crystal  symmetry  system  method  remark  result
AsH3 adsorbed on bare Ge(100), with buckled dimers (p(2×2))  -  coverage 0.78 per nm², reacted: split into AsH2 (on Ge) and H (on Ge), 1 As-H bond opened  ωB97M-V//r2SCAN+rVV10  the same calculation in r2SCAN+rVV10 missed its lab check; other products may be lower  reactive chemisorption energy, gas-phase reference (negative = exothermic) -1.56 eV
orthorhombic tungsten(II) chloride  No. 64  -  RPBE//rev-vdW-DF2  not checked against measurements  Gf at 200 °C vs. solid W and Cl2 gas at 1 bar (harmonic) -0.397 eV/atom; Gf at 300 °C vs. solid W and Cl2 gas at 1 bar (harmonic) -0.343 eV/atom; Gf at 400 °C vs. solid W and Cl2 gas at 1 bar (harmonic) -0.290 eV/atom
a-Si3N4 with 4.3 NH2/nm² and 4.3 NH/nm²  -  reaction N-H* + Hf(OiPr)4 → N-Hf(OiPr)3* + iPrOH (Hf(OiPr)4 = tetraisopropoxohafnium) at a full inhibitor layer of acetylacetone (enol) (bound by Hacac + NH2* → C5H7O2* + NH3; 3.4 per nm²), less one molecule per cell,, lateral cell area: 1.16 nm²  optB88-vdW//r2SCAN+rVV10  not checked against measurements; crowded by its periodic images; from a constrained structure, not a true saddle; its edge-sharing tetrahedra may be unusually reactive; one patch of a glass that a learned potential made; the slab has a lower form  activation barrier from the adsorbed state 2.76 eV
reaction MoHCp2* → MoCp2* + H* on Mo(321)  -  -  optB88-vdW//rev-vdW-DF2  the same calculation in rev-vdW-DF2 missed its lab check  energy barrier for the surface reaction from the adsorbed initial state 0.04 eV